DFT results

Task: estimate the r²SCAN result for InAl2NAs2 in P3m1 (on the lattice of InGa2NAs2).
Answer: density of states within about 0.4 eV of the Fermi energy 0.087 states/eV per atom

Task: estimate the rev-vdW-DF2 result for AsO2 in Pmna (at 4.5 GPa).
Answer: density of states within about 0.4 eV of the Fermi energy 0.036 states/eV per atom

Task: estimate the HSE06 result for Ni4AgPdSn8 in C2/m (-3% biaxial strain in the (001) plane).
Answer: density of states within about 0.4 eV of the Fermi energy 0.268 states/eV per atom and avg. in-plane stress (+ = tension) -5.323 GPa

Q: What does r²SCAN give for C7H6N2S8 in C2 (remark: doubtful: a missing or small moment may come from starting with too little spin, or none)?
A: The density of states within about 0.4 eV of the Fermi energy is 0.119 states/eV per atom.

Task: estimate the PBEsol result for InNi4 in Immm (spins alternating (010) planes).
Answer: density of states within about 0.4 eV of the Fermi energy 1.535 states/eV per atom, maximum local spin moment 0.000 Bohr magnetons and total energy minus that of the run with ferromagnetic starting moments 7.18 meV per Ni atom

Task: estimate the r²SCAN result for Lu4Sb2BiAs in R-3m (R-3m order with 20% unlike pairs).
Answer: density of states within about 0.4 eV of the Fermi energy 0.131 states/eV per atom and total energy minus that of the R-3m configuration in which 40% of pairs are unlike -0.077 meV/atom

Q: What does r²SCAN+D3(BJ) give for NbSe3 in P21/m (remark: doubtful)?
A: The density of states within about 0.4 eV of the Fermi energy is 0.289 states/eV per atom.

Q: What does HISS give for Ti2MnFe in Pm-3m?
A: The density of states within about 0.4 eV of the Fermi energy is 0.193 states/eV per atom, the spin polarisation near the Fermi level is -18.34 % and the maximum local spin moment is 3.682 Bohr magnetons.

Task: estimate the SG4 result for ZrNbGaC in P-6m2 (P-6m2 order with 0% unlike pairs).
Answer: density of states within about 0.4 eV of the Fermi energy 0.403 states/eV per atom

Task: estimate the HSEsol+SOC result for TaCo in Pmma (on the lattice of TaIr).
Answer: density of states within about 0.4 eV of the Fermi energy 0.729 states/eV per atom

Q: What does HISS give for Au3Ni5 in I-4m2 (spins ferromagnetic)?
A: The density of states within about 0.4 eV of the Fermi energy is 0.252 states/eV per atom, the spin polarisation near the Fermi level is -13.60 % and the maximum local spin moment is 0.950 Bohr magnetons.

Task: estimate the OFR2 result for Ag8CuSn3 in P3m1 (at 0.5 GPa) (remark: doubtful).
Answer: density of states within about 0.4 eV of the Fermi energy 0.359 states/eV per atom

Task: estimate the MN15-L result for Al3B3Sb4As2 in P3m1 (-1.6% biaxial strain in the (0001) plane).
Answer: density of states within about 0.4 eV of the Fermi energy 0.112 states/eV per atom

Q: What does LDA give for Co2Ni3Si10 in Immm (+1.2% biaxial strain in the (001) plane)?
A: The density of states within about 0.4 eV of the Fermi energy is 0.190 states/eV per atom.

Q: What does r²SCAN give for HfNb3Si2C6 in P3m1 (on the lattice of HfTi3Si2C6)?
A: The density of states within about 0.4 eV of the Fermi energy is 0.346 states/eV per atom.

Task: estimate the r²SCAN result for Mg4BC in P-3m1 (P-3m1 order with 100% unlike pairs).
Answer: density of states within about 0.4 eV of the Fermi energy 0.274 states/eV per atom and configurational energy (P3m1 ordering taken as zero) -0.027 meV/atom

Q: What does TASK give for TiMoGe in Pnma?
A: The density of states within about 0.4 eV of the Fermi energy is 0.464 states/eV per atom.

Q: What does HSE06 give for MnIrCoAl in P4222?
A: The density of states within about 0.4 eV of the Fermi energy is 0.377 states/eV per atom, the spin polarisation near the Fermi level is -19.01 % and the maximum local spin moment is 3.912 Bohr magnetons.

Q: What does r²SCAN+rVV10 give for FeZn12 in Im-3?
A: The density of states within about 0.4 eV of the Fermi energy is 0.334 states/eV per atom, the spin polarisation near the Fermi level is -5.95 % and the maximum local spin moment is 2.550 Bohr magnetons.

Task: estimate the PBEsol result for HfZr2Ni4Ge4 in Immm (+0.5% uniaxial strain along [100]).
Answer: density of states within about 0.4 eV of the Fermi energy 0.435 states/eV per atom, energy difference ΔE with respect to the unstrained lattice 0.262 meV/atom and uniaxial normal stress (compression negative) 1.128 GPa

Q: What does mBEEF give for TiVNb16 in C2/m?
A: The density of states within about 0.4 eV of the Fermi energy is 1.444 states/eV per atom.

Q: What does BEEF-vdW give for TaNb5C3Se6 in Cm?
A: The density of states within about 0.4 eV of the Fermi energy is 0.252 states/eV per atom.

Task: estimate the HSE06+D3(BJ) result for Nb2MoWSe8 in Pm.
Answer: density of states within about 0.4 eV of the Fermi energy 0.286 states/eV per atom

Q: What does r²SCAN give for Mg2CdCo4O7 in R3m (remark: doubtful: the average over energy may be far from the value at the Fermi level itself, and can even change the other way)?
A: The density of states within about 0.4 eV of the Fermi energy is 0.506 states/eV per atom and the spin polarisation near the Fermi level is -73.79 %.

Q: What does LAK give for TaNbN2 in P-3m1?
A: The density of states within about 0.4 eV of the Fermi energy is 0.252 states/eV per atom.

Task: estimate the r²SCAN result for Ni3Cd in I4/mmm (spins ferromagnetic).
Answer: density of states within about 0.4 eV of the Fermi energy 0.885 states/eV per atom, spin polarisation near the Fermi level -55.87 % and maximum local spin moment 0.530 Bohr magnetons

Q: What does r²SCAN give for In3Y3RhCuZn in P-62c?
A: The density of states within about 0.4 eV of the Fermi energy is 0.548 states/eV per atom.

Q: What does HSE06 give for naldrettite (Pd2Sb)?
A: The density of states within about 0.4 eV of the Fermi energy is 0.214 states/eV per atom.

Q: What does optB86b-vdW give for monoclinic Nb6C5 in C2/m?
A: The density of states within about 0.4 eV of the Fermi energy is 0.350 states/eV per atom.

Task: estimate the r²SCAN result for SrCoF4 in Cmcm.
Answer: density of states within about 0.4 eV of the Fermi energy 0.421 states/eV per atom, spin polarisation near the Fermi level -100 % and maximum local spin moment 2.749 Bohr magnetons

Q: What does PBEsol give for WTiO4 in I41md (+1.6% biaxial strain in the (001) plane) (remark: doubtful: the average over energy may be far from the value at the Fermi level itself, and can even change the other way)?
A: The density of states within about 0.4 eV of the Fermi energy is 0.497 states/eV per atom.

Q: What does r²SCAN give for In3B3P2Sb3As in P1?
A: The density of states within about 0.4 eV of the Fermi energy is 0.121 states/eV per atom.